Pb₂SnTiO₆ (P4/mmm, #123) was studied in PBE (remark: doubtful: it includes the strain energy of another functional's geometry), where its enthalpy of formation equals -1.78 eV per atom.

Within MACE-MPA-0+D3(BJ) (machine-learned potential), LaScNb₂O₈ (C2, #5) is found to have an enthalpy of formation of -3.21 eV per atom.

InNbC₂ (P6₃mc, #186) was studied in PBE (remark: doubtful: it includes the strain energy of another functional's geometry), where its enthalpy of formation equals 0.51 eV per atom.

W2MoIrO8 (Cmm2) was studied in revTPSS (remark: doubtful: it includes the strain energy of another functional's geometry), where its enthalpy of formation equals -1.49 eV per atom.

ordered Ge₀.₅Si₀.₅O₂ (C2, #5) was studied in PBEsol (remark: doubtful: it includes the strain energy of another functional's geometry), where its enthalpy of formation equals -2.11 eV per atom.

NaLaBiI (P4/mmm, #123) was studied in r2SCAN+rVV10 (remark: doubtful: it includes the strain energy of another functional's geometry), where its enthalpy of formation equals -1.34 eV per atom.

BaZrPb2O7 (Imma) was studied in LAK (remark: doubtful: it includes the strain energy of another functional's geometry), where its enthalpy of formation equals -2.09 eV per atom.

Within SevenNet-l3i5 (machine-learned potential), MoVS₃Te (P3m1, #156) (remark: doubtful: it includes the strain energy of another functional's geometry) is found to have an enthalpy of formation of -0.64 eV per atom.

Within PET-OMat-S+D3(BJ) (machine-learned potential), Cd₄SSeTe₂ (Pm, #6) is found to have an enthalpy of formation of -0.46 eV per atom.

LiAgTaNbO₆ (C2, #5) was studied in WC (remark: doubtful: it includes the strain energy of another functional's geometry), where its enthalpy of formation equals -2.26 eV per atom.

Within SCAN, TaMoC₂ (R3̄m, #166) (remark: doubtful: it includes the strain energy of another functional's geometry) is found to have an enthalpy of formation of -0.22 eV per atom.

ThIr5 (P6/mmm) was studied in optB86b-vdW (remark: doubtful: it includes the strain energy of another functional's geometry), where its enthalpy of formation equals -0.40 eV per atom.

Within PBE+U, Cs₂LiV₃F₁₂ (R3̄m, #166) is found to have an enthalpy of formation of -3.25 eV per atom.

Within PBE, L21 VMn₂Al (remark: doubtful: it includes the strain energy of another functional's geometry) is found to have an enthalpy of formation of -0.33 eV per atom.

GePb₃C₄ (Pmm2, #25) was studied in r2SCAN+rVV10, where its enthalpy of formation equals 0.98 eV per atom.

Within PBEsol, Na6CTe (R-3m) is found to have an enthalpy of formation of 0.24 eV per atom.